DFT results

InAl3P2Sb2 (Cmm2) by LDA => hole mass (harmonic mean over directions) 0.325 m_e
cubic TiCo4Au (#216) by MACE-MPA-0 (machine-learned potential) => longitudinal speed of sound in a polycrystal 5.393 km/s, transverse speed of sound in a polycrystal 2.701 km/s, elastic Debye temperature 386.7 K
tetragonal Ru2Al3 (#139), biaxial ε∥ = -4.5%, (110) plane by PBEsol => lowest optical phonon at the zone centre (negative if imaginary) 134.9 cm⁻¹
trigonal ZrMo2Se8 (#164) by MS1 => hole mass (harmonic mean over directions) 0.502 m_e
rhombohedral Sc2SiTe (#166), biaxial ε∥ = +1%, (10-10) plane by PET-OMat-S (machine-learned potential) (remark: without LO-TO splitting) => highest zone-center phonon frequency 303 cm⁻¹
cubic MgHfPd2 (#225) by PBEsol => lowest optical phonon at the zone centre (negative if imaginary) 102.7 cm⁻¹
orthorhombic FeRuGa6 (#31) by LDA => hole mass (harmonic mean over directions) 0.758 m_e
orthorhombic Na3HF2 (#71), under uniaxial strain of +0.8% in the [001] direction by PBEsol => energy relative to the unstrained cell 0.160 meV/atom, uniaxial stress, positive in tension 0.500 GPa
rhombohedral Sb (R-3m), +1% biaxial strain in the (11-20) plane, other dimensions held by HSE06 => lowest optical phonon at the zone centre (negative if imaginary) 128.2 cm⁻¹
PtFe2Ni (R-3m) by r2SCAN (remark: without LO-TO splitting) => highest zone-center phonon frequency 262 cm⁻¹
Be3Hg2ZnS6 (P3m1), -3.6% biaxial strain in the (0001) plane, other dimensions held by r2SCAN => computed smallest direct gap 0.321 eV
hexagonal Zr3Cu4Si2 (#189) by optB88-vdW => density of states within about 0.2 eV of the Fermi level 0.394 states/eV per atom
orthorhombic cadmium metavanadate (CdV2O6) (#38) by r2SCAN (remark: doubtful) => hole mass (harmonic mean over directions) 2.001 m_e
tetragonal W2NbSb (#131) by PET-MAD-S 1.6 (machine-learned potential) => lowest optical phonon at the zone centre (negative if imaginary) 71.57 cm⁻¹
monoclinic SrOBr (#12), under an applied pressure of 6 GPa by rVV10 => computed band gap 2.19 eV
CuNb2Sb3 (P-4m2) by r2SCAN (remark: without LO-TO splitting) => highest zone-center phonon frequency 223 cm⁻¹
cubic RbRaF6 (#200) by PET-MAD-S 1.6 (machine-learned potential) => elastic constant C11 34.52 GPa, elastic constant C12 42.64 GPa, elastic constant C44 29.86 GPa
In4N3Sb (Pm) by PBEsol => lowest optical phonon at the zone centre (negative if imaginary) 44.30 cm⁻¹
tetragonal HfTi5N6 (#123) by PET-OMat-S (machine-learned potential) => volume 10.0 Å³ per atom
tetragonal PtAgCu6 (#123) by PBEsol => bulk modulus 173 GPa
BaCaHg2Al2 (P-3m1) by r2SCAN => lowest optical phonon at the zone centre (negative if imaginary) 58.98 cm⁻¹
tetragonal CsRb2ReO4 (#82) by HSE06 => computed band gap 3.28 eV
CaMnCr4Se8 (F-43m) by HSE06 => computed band gap 1.35 eV
orthorhombic InGa2AlAs4 (#38), under uniaxial strain of -3% in the [100] direction by r²SCAN+D4 => volume 23.5 Å³ per atom